Calculated properties

[DFT (r2SCAN)] PuZnPN [R-3m]: heat of formation = -1.02 eV atom⁻¹
[DFT (r2SCAN)] TiCoAl [P-62m]: heat of formation = -0.46 eV atom⁻¹
[DFT (r2SCAN)] Ca3Mg2Cu2P4 [P-3m1]: heat of formation = -1.05 eV atom⁻¹
[DFT (r2SCAN)] SrMgSi2 [Pnma]: heat of formation = -0.41 eV atom⁻¹
[DFT (r2SCAN)] Nb2CrMn5B2 [P4/mbm]: heat of formation = -0.21 eV atom⁻¹
[r2SCAN+U] Ag6NpCl12 [R-3]: heat of formation = -0.97 eV atom⁻¹
[DFT (r2SCAN)] KGaSi3O8 feldspar [P-1]: heat of formation = -2.79 eV atom⁻¹
[DFT (r2SCAN)] YCoAl4 [Cmcm]: heat of formation = -0.49 eV atom⁻¹
[DFT (r2SCAN)] HfPtSi2 [Cmcm]: heat of formation = -0.78 eV atom⁻¹
[r2SCAN+rVV10] PmTmCl3 [C2/m]: heat of formation = -2.22 eV atom⁻¹
[DFT (r2SCAN)] La5Ga2Al [I4/mcm]: heat of formation = -0.47 eV atom⁻¹
[DFT (r2SCAN)] Ag6In [R-3]: heat of formation = 0.01 eV atom⁻¹
[r2SCAN+rVV10] Tl3Tm3PaS8 [R-3m]: heat of formation = -1.75 eV atom⁻¹
[r2SCAN+rVV10] AgMnIn2Se4 [Fmm2]: heat of formation = -0.55 eV atom⁻¹
[DFT (r2SCAN)] MnGeOTe [P21/m]: heat of formation = -0.76 eV atom⁻¹
[r2SCAN+rVV10] Tl2Au2ThTe4 [C2/m]: heat of formation = -0.61 eV atom⁻¹